Formula & Space group & System & Theory & Remark & Result \\
\hline
gas-phase reaction cyclo[CH(SiCl3)CHCHCHCH] → cyclo[C(SiCl2)CHCHCHCH] + HCl & - & - & transition-state theory on CCSD(T)//PBE0-D3(BJ) with Lindemann falloff & the same calculation in ωB97M-V missed its lab check on main-group rates & lg(k/s⁻¹) at 300 °C in 100 Pa of N2 -13.8 \\
LaPt & Cmcm & (110) top surface, current along [001], single crystal with fully diffuse surfaces & r²SCAN + a Boltzmann size-effect model & not checked against measurements; its bulk resistivity comes from a calculation that missed its lab check & line resistivity at 295 K (5 nm CD, aspect ratio 1) 28.7 μΩ·cm; line resistivity at 295 K (10 nm CD, aspect ratio 1) 21.3 μΩ·cm; line resistivity at 295 K (20 nm CD, aspect ratio 1) 17.6 μΩ·cm \\